Task: estimate the PBEsol result for Cd$_5$LiPd$_2$ (space group Cmmm).
Answer: lowest zone-centre optic mode frequency (negative when imaginary) 33.94 1/cm

Q: What does MN15-L give for AlIn$_2$P$_2$As (space group I$\bar{4}$m2) (-0.8% biaxial strain in the (001) plane)?
A: The theoretical min. direct gap is 1.647 eV.

Task: estimate the evGW0@PBEsol result for Tl$_2$CaI$_4$ (space group C2/m) (-2.4% uniaxial strain along [010]).
Answer: theoretical band gap 3.73 eV

Q: What does PBEsol give for BaCa3CdTe5 (space group Cm)?
A: The electron effective mass m* is 0.63 mₑ.

Task: estimate the PBEsol result for MgGePN (space group I2$_1$2$_1$2$_1$).
Answer: reciprocal of the direction-averaged inverse hole effective mass 0.383 mₑ, G$_{VRH}$ 43.18 GPa, Young's modulus (Voigt–Reuss–Hill average) 111.5 GPa, highest phonon frequency at q = 0 for the cell used in the calculation 590.5 1/cm, mixing energy relative to MgGeP$_2$ and MgGeN$_2$ in the I$\bar{4}$2d structure 186.3 meV per atom and isotropic Poisson ratio (VRH) 0.291

Q: What does r²SCAN give for Cd2Sn2As2BiSb (space group C2)?
A: The cell volume per atom is 32.2 Å^3/atom.

Q: What does MACE-MPA-0 (machine-learned potential) give for GaInB$_3$N$_5$ (space group Cm)?
A: The G$_{VRH}$ is 123.7 GPa, the Young's modulus (Voigt–Reuss–Hill average) is 316.6 GPa, the isotropic Poisson ratio (VRH) is 0.280, the longitudinal sound velocity v$_l$ (polycrystalline) is 8.477 km s⁻¹, the transverse wave speed c$_T$ in a polycrystalline solid is 4.687 km s⁻¹ and the Debye temperature Θ$_D$ from the average sound velocity is 762.9 K.

Task: estimate the DD-r2SCANH result for Mg$_2$GeSiN$_4$ (space group I$\bar{4}$).
Answer: theoretical band gap 5.68 eV

Q: What does M06 give for ordered BeSe$_{0.25}$Te$_{0.75}$ (space group P$\bar{4}$m2) (at 4 GPa)?
A: The theoretical band gap is 3.39 eV.

Q: What does r²SCAN give for AuCo$_3$Ca$_2$ (space group R$\bar{3}$m) (+2% biaxial strain in the (10-10) plane, other dimensions held)?
A: The net spin moment is 0.68 Bohr magnetons per atom.

Task: estimate the MACE-MPA-0 (machine-learned potential) result for Zr5Zn (space group P-62m) (+2.25% shear strain between [1-100] and [11-20]).
Answer: total energy per atom referenced to zero strain 0.814 meV per atom and shear stress τ 0.530 GPa

Task: estimate the PET-MAD-S 1.6+D3(BJ) (machine-learned potential) result for Sn$_3$S$_5$Se (space group Cm).
Answer: lowest zone-centre optic mode frequency (negative when imaginary) 54.41 1/cm

Task: estimate the HSE06 result for SnNbZr (space group I4/mmm) (+1% biaxial strain in the (110) plane).
Answer: cell volume per atom 21.3 Å^3/atom

Q: What does LDA give for PF3 (space group Ama2) (at 1 GPa)?
A: The cell volume per atom is 14.2 Å^3/atom.

Q: What does PBEsol give for W$_4$Zn$_3$CdO$_{16}$ (space group P2) (+2% biaxial strain in the (100) plane)?
A: The cell volume per atom is 11.6 Å^3/atom.

Task: estimate the r²SCAN result for ordered In$_{0.5}$Al$_{0.5}$P (space group P$\bar{4}$m2) (at 1.5 GPa) (remark: without LO-TO splitting).
Answer: ω$_{max}$(Γ) 438 1/cm